DFT results

bare ruthenium(0001), reaction Al(iBu)3 → C12H26Al* + H* (by C-H scission; Al(iBu)3 = triisobutylaluminium) at a full inhibitor layer of butanethiol (bound by BuSH → C4H9S* + ½ H2; 5.7 per nm²), less one molecule per cell,, at a gas pressure of 10 Pa, in a 1.57 nm² simulation cell / transition-state theory on optB88-vdW//r²SCAN+rVV10 (remark: not checked against measurements; an unconfirmed saddle; assumes that the H is carried off; with estimated vibrations) / log10 of the net rate per site in s⁻¹, ignoring competing reactions (150 °C) 0.1 / log10 of the net rate per site in s⁻¹, ignoring competing reactions (250 °C) -0.4 / log10 of the net rate per site in s⁻¹, ignoring competing reactions (350 °C) -0.7
a-HfO₂ (6.7 OH/nm²), reaction O-H* + Hf(OiPr)4 → O-Hf(OiPr)3* + iPrOH (Hf(OiPr)4 = tetraisopropoxohafnium) at a full inhibitor layer of bis(dimethylamino)dimethylsilane (bound by SiMe2(NMe2)2 + H* → SiC4H12N* + C2H7N; 1.7 per nm²), at a gas pressure of 10 Pa, in a 1.19 nm² simulation cell / transition-state theory on HSE06-D3(BJ)//r²SCAN+rVV10 (remark: not checked against measurements; a surface atom is drawn up, over an unknown barrier; crowded by its periodic images; from a constrained structure, not a true saddle; one patch of a glass that a learned potential made; the top may be a constrained point on the way into the layer; with estimated vibrations) / log10 of the net rate per site in s⁻¹, ignoring competing reactions (150 °C) -8.3 / log10 of the net rate per site in s⁻¹, ignoring competing reactions (250 °C) -7.6 / log10 of the net rate per site in s⁻¹, ignoring competing reactions (350 °C) -7.2
a-SiO₂ (4.1 OH/nm²), reaction O-[C4H12NSi]* + Mo(NMe2)4 → O-Mo(NMe2)3* + [C4H12NSi]NMe2 (Mo(NMe2)4 = tetrakis(dimethylamido)molybdenum) at a full inhibitor layer of bis(dimethylamino)dimethylsilane (bound by SiMe2(NMe2)2 + H* → SiC4H12N* + C2H7N; 2.1 per nm²), less one molecule per cell,, at a gas pressure of 10 Pa, in a 1.45 nm² simulation cell / transition-state theory on optB88-vdW//r²SCAN+rVV10 (remark: not checked against measurements; an unconfirmed saddle; one patch of a glass that a learned potential made; the reference layer relaxed to a lower form; the slab has a lower form; with estimated vibrations) / log10 of the net rate per site in s⁻¹, ignoring competing reactions (150 °C) -17.0 / log10 of the net rate per site in s⁻¹, ignoring competing reactions (250 °C) -14.5 / log10 of the net rate per site in s⁻¹, ignoring competing reactions (350 °C) -12.7
clean (100)-oriented TiN surface, reaction MoO2Cl2 → MoO2Cl* + Cl* at a full inhibitor layer of 1,2-ethanedithiol (bound by ethanedithiol → C2H5S2* + ½ H2; 3.4 per nm²), at a gas pressure of 10 Pa, in a 1.78 nm² simulation cell / transition-state theory on rev-vdW-DF2//r²SCAN+rVV10 (remark: not checked against measurements; from a constrained structure, not a true saddle; the inhibitors move aside, over an unknown barrier; the product can fall back, so it assumes a further step that takes 1 s; the reference layer relaxed to a lower form; with estimated vibrations) / log10 of the net rate per site in s⁻¹, ignoring competing reactions (250 °C) -7.3 / log10 of the net rate per site in s⁻¹, ignoring competing reactions (400 °C) -8.1 / log10 of the net rate per site in s⁻¹, ignoring competing reactions (550 °C) -9.2
amorphous Si₃N₄ with surface densities of 4.3 NH₂ and 4.3 NH per nm², reaction [C2H4S2]H* + Ru(EtCp)2 → [C2H4S2]Ru(EtCp)* + EtCpH (Ru(EtCp)2 = bis(ethylcyclopentadienyl)ruthenium) at a full inhibitor layer of 1,2-ethanedithiol (bound by ethanedithiol + NH2* → C2H5S2* + NH3; 3.4 per nm²), less one molecule per cell,, at a gas pressure of 10 Pa, in a 1.16 nm² simulation cell / transition-state theory on r²SCAN+rVV10 (remark: not checked against measurements; a lower path may exist; its edge-sharing tetrahedra may be unusually reactive; one patch of a glass that a learned potential made; the product can fall back, so it assumes a further step that takes 1 s; the reference layer relaxed to a lower form; the slab has a lower form; with estimated vibrations) / log10 of the net rate per site in s⁻¹, ignoring competing reactions (150 °C) -11.9 / log10 of the net rate per site in s⁻¹, ignoring competing reactions (250 °C) -12.3 / log10 of the net rate per site in s⁻¹, ignoring competing reactions (350 °C) -10.4
bare molybdenum(110), reaction C4H10N* + H2 → BuNH2 + H* at a full inhibitor layer of butylamine (bound by BuNH2 → C4H10N* + ½ H2; 5.9 per nm²), at a gas pressure of 10 Pa, in a 1.54 nm² simulation cell / transition-state theory on r²SCAN+rVV10 (remark: this method missed its lab check on layers' densities and losses; a barrierless path may exist; a higher saddle may lie on the way; the loss may only thin the layer) / log10 of the net rate per site in s⁻¹, ignoring competing reactions (150 °C) -9.0 / log10 of the net rate per site in s⁻¹, ignoring competing reactions (250 °C) -3.6 / log10 of the net rate per site in s⁻¹, ignoring competing reactions (350 °C) -0.4 / log10 of the net rate per site in s⁻¹, ignoring competing reactions (450 °C) 1.1
bare tungsten(110), reaction ZrCp(NMe2)3 → C11H22N3Zr* + H* (by C-H scission; ZrCp(NMe2)3 = (cyclopentadienyl)tris(dimethylamido)zirconium) at a full inhibitor layer of (dimethylamino)trimethylsilane (bound by SiMe3(NMe2) → SiC5H14N* + ½ H2; 2.0 per nm²), at a gas pressure of 10 Pa, in a 1.48 nm² simulation cell / transition-state theory on optB88-vdW//r²SCAN+rVV10 (remark: not checked against measurements; a product has no bond to the surface, and might desorb; assumes that the H is carried off; with estimated vibrations) / log10 of the net rate per site in s⁻¹, ignoring competing reactions (150 °C) -14.2 / log10 of the net rate per site in s⁻¹, ignoring competing reactions (250 °C) -12.9 / log10 of the net rate per site in s⁻¹, ignoring competing reactions (350 °C) -11.9
bare copper(111), reaction [C3H4F3S]* + HfCl4 → Cl* + [C3H4F3S]HfCl3 at a full inhibitor layer of CF3C2H4SH (bound by CF3C2H4SH → C3H4SF3* + ½ H2; 6.1 per nm²), less one molecule per cell,, at a gas pressure of 10 Pa, in a 1.48 nm² simulation cell / transition-state theory on rev-vdW-DF2//r²SCAN+rVV10 (remark: not checked against measurements; from a constrained structure, not a true saddle; the reference layer relaxed to a lower form; the separated products may be too high; with estimated vibrations) / log10 of the net rate per site in s⁻¹, ignoring competing reactions (150 °C) -24.3 / log10 of the net rate per site in s⁻¹, ignoring competing reactions (250 °C) -19.6 / log10 of the net rate per site in s⁻¹, ignoring competing reactions (350 °C) -16.4